Simulation summary

According to LDA, trigonal Co2Nb3NiSi3 (P3m1, no. 156) (-1% uniaxial strain along [0001]) has a near-Fermi-level density of states (DOS, window half-width ≈ 0.2 eV) of 0.493 states/eV per atom.